First-principles data

- CuTbAs2 (space group No. 129), gap: HSE06: PBEsol, with independent particles thickness for an optical density of 3 at 193 nm 47 nm, film's refractive index n at 193 nm 1.85, film's extinction coefficient k at 193 nm 2.28
- SnIrTm (space group No. 189): DFT (r2SCAN) density 13.01 g/cm³, energy above competing phases -123 meV/atom, states at Fermi level 0.59 per eV per atom
- ZnAg2SiSe3S (space group No. 8), temperature: 300: DFT (PBEsol) lattice thermal conductivity along c at 300 K by the Boltzmann equation in PBEsol 0.59 W/(m K)
- TaCu2RbTe4 (space group No. 40): DD-r2SCANH with spin-orbit coupling computed band gap 1.99 eV
- In5CuS8 (space group No. 216): r2SCAN+rVV10 bulk modulus 80 GPa
- Sr8Sb4OF2 (space group No. 139): r2SCAN+rVV10 net moment 0.00 μB per atom
- MoCrLaCaO6 (space group No. 7): DFT (r2SCAN) largest atomic moment 2.25 μB, magnetisation 0.10 T, lead of parallel spins over the best other order -93 meV per magnetic atom
- Rh2Mg (space group No. 62): r2SCAN+rVV10 net moment 0.00 μB per atom
- HfPd5 (space group Cmmm): r2SCAN, harmonic lowest optical phonon at Γ (negative if imaginary) by r2SCAN 109 cm⁻¹, highest phonon at Γ without the LO shift by r2SCAN 201 cm⁻¹, lowest phonon among the waves that double the cell (negative if imaginary) by r2SCAN 65 cm⁻¹, most imaginary phonon (negative, or 0 if there is none) by r2SCAN 0 cm⁻¹, top of the phonon spectrum by r2SCAN 212 cm⁻¹, mean phonon frequency by r2SCAN 136 cm⁻¹
- ZnCN2 (space group I-4m2): r2SCAN, static, by perturbation theory largest static d for like polarisations 1.50 pm/V, powder-averaged static d 1.095 pm/V
- Mo2ScO6 (space group No. 136): hybrid DFT (HSE06) computed band gap 0.00 eV
- La2Pd4GaGe3 (space group P-4m2): DFT (r2SCAN) bulk modulus 116 GPa
- Cu3BaAs2 (space group No. 12): DFT (r2SCAN) density 6.83 g/cm³, energy above competing phases 5 meV/atom, cohesive energy 3.76 eV/atom, states at Fermi level 0.33 per eV per atom
- SmMn2 (space group Cmcm): DFT (r2SCAN) volume 20.5 Å³ per atom
- ScMg2SbO6 (space group No. 146): DFT (r2SCAN) volume 11.0 Å³ per atom
- Bi2O2Se (space group No. 139), (112) facet: DFT (r2SCAN) surface energy 0.47 J/m²
- Ga2Ca5As6 (space group No. 55): r2SCAN+rVV10 lattice thermal conductivity along a at 300 K by the Boltzmann equation in r2SCAN 2.28 W/(m K), lattice thermal conductivity along b at 300 K by the Boltzmann equation in r2SCAN 2.15 W/(m K), lattice thermal conductivity along c at 300 K by the Boltzmann equation in r2SCAN 4.11 W/(m K), free path beyond which half of the heat is carried at 300 K by the Boltzmann equation in r2SCAN 24.2 nm, mean lattice thermal conductivity with one isotope of each element at 300 K by the Boltzmann equation in r2SCAN 2.87 W/(m K), share of the heat-carrying phonons' scattering that is by four-phonon collisions at 300 K by the Boltzmann equation in r2SCAN 5.8 %
- SmCuIn2 (space group I4/mmm), (001) surface: DFT (r2SCAN) work function 4.15 eV
- RhMn3Ti4 (space group No. 47): DFT (r2SCAN) mean ε2 of the transitions between bands from 800 to 2500 nm 39.7, mean absorption of a small sphere in water from 700 to 1350 nm 4.4 μm² per μm³, mean absorption of a small sphere in water from 400 to 700 nm 10.7 μm² per μm³
- ZnFe2 (space group No. 164), (20-21) facet: r2SCAN+rVV10 work function 3.96 eV
- HfBa4O6 (space group No. 167), temperature: 300: Boltzmann equation in the hybrid HSE06 mean lattice thermal conductivity at 300 K by the Boltzmann equation in HSE06 1.97 W/(m K), lattice thermal conductivity in its worst direction at 300 K by the Boltzmann equation in HSE06 1.67 W/(m K), ratio of the best direction's lattice thermal conductivity to the worst's at 300 K by the Boltzmann equation in HSE06 1.53, mean width of the phonons, as a share of their frequency, at 300 K by the Boltzmann equation in HSE06 3.38 %, share of the lattice thermal conductivity that is tunnelling between modes at 300 K by the Boltzmann equation in HSE06 20.17 %
- ZnCu2GeTe4 (space group No. 121), (102) facet: DFT (r2SCAN) surface energy 0.39 J/m²
- TiMnLiO4 (space group No. 15), (111) facet: DFT (r2SCAN) surface energy 0.97 J/m²
- AlGaO3 (space group No. 155): DFT (r2SCAN) bulk modulus 246 GPa